First-principles data

Crystal  Symmetry  Method  Formation energy referenced to the R32 phases of Ir₃Te₂ and Ir₃S₂ [meV atom⁻¹]
Ir3TeS  R3  PET-OMAD-S (machine-learned potential)  27.32